HSE06 on r2SCAN+rVV10 geometries predicts that an unsupported (001) nanosheet comprising 6 cationic layers of m-ZrO₂ (P21/c) (double-sided NH₃ adsorption, 2 per side per 27 Å² cell) (remark: not checked against measurements; sensitive to the arrangement of H; the k-mesh can miss a band edge) has an E_vac − E_VBM averaged over both surfaces of 5.09 eV.
r2SCAN+rVV10 gives an unsupported (111) nanosheet comprising 5 cationic layers of m-Hf₀.₅Zr₀.₅O₂ (P21/c) (clean slab, biaxial strain ε = -3%, Hf planes alternating with Zr planes) (remark: the same calculation in HSE06 missed its lab check; the k-mesh can miss a band edge) an ionisation potential from the bulk valence band maximum at the higher-vacuum-level face of 7.60 eV and an ionisation energy from the bulk band edge (face with the lower vacuum level) of 7.56 eV.
r2SCAN+rVV10 gives a slab model of the orthorhombic Pca21 HfO₂ (111) surface (free-standing, 5 cation layers) (top and bottom surfaces each with 2 adsorbed H₂O per 45 Å² cell, polar direction c) (remark: not checked against measurements; sensitive to the arrangement of H; the k-mesh can miss a band edge) an ionization energy at the positive polar face of 5.52 eV, an ionization potential of the negatively polarized surface of 7.16 eV, a χ (P⁺ surface) of 1.93 eV, an Eea (negatively polarised face) of 3.57 eV and a calculated band gap (counting any surface states) of 3.59 eV.